We ran GGA-PBE on Al2AgNi in R-3m and found that its mean Fermi velocity ⟨v_F⟩ is 7.471 10⁵ m/s.
When L12 Pd3Ti in Pm-3m is calculated with r2SCAN+rVV10, the mean Fermi velocity ⟨v_F⟩ is 2.717 10⁵ m/s.
We ran DFT-LDA on PdNiAuGe in P3m1 (remark: doubtful) and found that its mean Fermi velocity ⟨v_F⟩ is 3.637 10⁵ m/s.
When TlAg in P4/mmm is calculated with RPBE (remark: doubtful), the mean Fermi velocity ⟨v_F⟩ is 10.58 10⁵ m/s.
We ran GGA-PBE on AuAsO2 in P4mm and found that its mean Fermi velocity ⟨v_F⟩ is 2.915 10⁵ m/s.
When Fe2PBr in R-3m is calculated with AM05, the mean Fermi velocity ⟨v_F⟩ is 1.401 10⁵ m/s and the largest on-site spin moment is 1.016 μ_B.
We ran PW91 on L12 Ni3Si and found that its mean Fermi velocity ⟨v_F⟩ is 1.621 10⁵ m/s, its Hill-averaged shear modulus G_H is 101.0 GPa, its E_VRH is 261.1 GPa, its elastic tensor component C11 is 308.7 GPa, its elastic tensor component C12 is 160.9 GPa and its elastic tensor component C44 is 124.5 GPa. In the lab, it shows a Young's modulus of 139.3 GPa.
We ran WC on CsCl-type RuZr (under 2 GPa pressure) (remark: doubtful) and found that its mean Fermi velocity ⟨v_F⟩ is 6.305 10⁵ m/s.
When MoTiN2 in P-3m1 is calculated with DFT-LDA, the mean Fermi velocity ⟨v_F⟩ is 3.726 10⁵ m/s.
When Au in Im-3m is calculated with AM05, the mean Fermi velocity ⟨v_F⟩ is 14.51 10⁵ m/s, the elastic tensor component C11 is 172.9 GPa, the elastic tensor component C12 is 174.5 GPa and the elastic tensor component C44 is 88.79 GPa.
We ran GGA-PBEsol on PbMg2 in P-3m1 (remark: doubtful) and found that its mean Fermi velocity ⟨v_F⟩ is 10.01 10⁵ m/s.
When B11 AuTi in P4/nmm is calculated with GGA-PBEsol (remark: doubtful), the mean Fermi velocity ⟨v_F⟩ is 4.246 10⁵ m/s.
When Se in Pm-3m is calculated with PBE+D3(BJ) (remark: doubtful), the mean Fermi velocity ⟨v_F⟩ is 16.38 10⁵ m/s.
We ran GGA-PBEsol on VN in P-6m2 (lattice fixed to that of TaN) and found that its mean Fermi velocity ⟨v_F⟩ is 2.074 10⁵ m/s.
We ran GGA-PBEsol on B2 AuLu ((001) biaxial strain, ε = +3%) and found that its mean Fermi velocity ⟨v_F⟩ is 6.950 10⁵ m/s and its mean biaxial stress (tension positive) is 4.009 GPa.
When ZrN in P6_3/mmc (P63/mmc before relaxation) is calculated with optB86b-vdW (remark: doubtful), the mean Fermi velocity ⟨v_F⟩ is 4.588 10⁵ m/s.